DFT-PBEsol predicts that tetragonal Ag3GeS4 (I-42m, tetragonal) has an elastic stiffness c33 of 84.03 GPa, an elastic stiffness c44 of 21.35 GPa, a VRH Poisson's ratio of 0.398, an isotropic aggregate V_P of 4.215 km s⁻¹, a shear sound speed (polycrystalline) of 1.734 km s⁻¹ and a Debye temperature derived from elastic moduli of 209.8 K.
CAM-B3LYP gives trigonal Sn2TiO4 (P-3m1, trigonal) an elastic stiffness c33 of 191.5 GPa, an elastic stiffness c44 of 31.02 GPa, a VRH Poisson's ratio of 0.358, an isotropic aggregate V_P of 4.766 km s⁻¹, a shear sound speed (polycrystalline) of 2.242 km s⁻¹ and a Debye temperature derived from elastic moduli of 290.8 K.
DFT-HSE06 predicts that tetragonal Rh3CuIn4 (P4/mmm, tetragonal) has an elastic stiffness c33 of 185.7 GPa, an elastic stiffness c44 of 67.75 GPa, a VRH Poisson's ratio of 0.332, an isotropic aggregate V_P of 4.542 km s⁻¹, a shear sound speed (polycrystalline) of 2.278 km s⁻¹ and a Debye temperature derived from elastic moduli of 298.9 K.
DFT-PBEsol gives tetragonal zirconium germanate (ZrGeO4) (I41/amd, tetragonal) an elastic stiffness c33 of 435.8 GPa, an elastic stiffness c44 of 86.15 GPa, a max. Γ phonon freq. (computed cell) of 883.2 cm-1, a VRH Poisson's ratio of 0.319, an isotropic aggregate V_P of 7.696 km s⁻¹ and a shear sound speed (polycrystalline) of 3.968 km s⁻¹.